Simulation summary

crystal & space group & system & theory & remark & min. Ru-O distance at max. stress (neighbors defined at zero strain) [angstrom] & length of the longest original Ru–O bond at the stress maximum [angstrom] \\
\hline
ruthenium dioxide & #136 & rutile-type structure, shear on (010) along [001], other stresses relaxed & r2SCAN & run without spin, though a magnetic state lies lower at the highest stress; past the first instability in r2SCAN & 1.89 & 2.09 \\